formula; space group; case; functional; result
AuBa2O2Cl; R-3m; -; HISS; "Hill shear modulus 15.80 GPa; Young's modulus (Voigt–Reuss–Hill average) 42.66 GPa; second-order elastic constant C11 75.50 GPa; second-order elastic constant C12 41.19 GPa; second-order elastic constant C13 31.59 GPa; second-order elastic constant C33 68.36 GPa"
PtNaRbC6N6; P312; -; SevenNet-l3i5+D3(BJ) (machine-learned potential); K0 17 GPa
gahnite (zinc aluminate); -; selenium atom occupying an oxygen lattice site (SeO), 1-in-16 replacement; HSE06; "calculated maximum gap around the Fermi energy 3.740 eV; calculated highest occupied to lowest unoccupied eigenvalue gap 3.740 eV"
Co8Rh; I4/mmm; -; PBEsol+SOC; "density of states within about 0.2 eV of the Fermi energy 1.198 states/eV per atom; largest single-site spin moment (m_max) 1.637 μ_B; maximum on-site orbital magnetic moment (absolute value) 0.072 μ_B"
Ga2InHg3Te3I3; P31m; -; r2SCAN+D3(BJ); "ρ_calc 6.493 g/cm^3; average distance from each atom to its closest neighbor 2.684 Å; a-axis lattice constant 7.276 Å; c-axis lattice parameter 9.035 Å; average distance between Ga and its 4 nearest neighbours 2.629 Å; average distance between In and its 4 nearest neighbours 2.798 Å"
Fe5Co3PdNi; P4mm; (110) surface, 5.7 Å film; PBEsol; work function 4.89 eV
AgYLa2; C2/m; neutral silver self-interstitial (Ag_{i}), vs. pure elements, 32 atoms/cell; r2SCAN+D3(BJ)-ATM; formation energy 0.09 eV
RuTiBa2O6; Cmmm; lanthanum atom occupying a barium lattice site (LaBa), 1-in-6 replacement; HISS; "total spin magnetic moment of the cell 5 μ_B; largest single-site spin moment (m_max) 1.315 μ_B"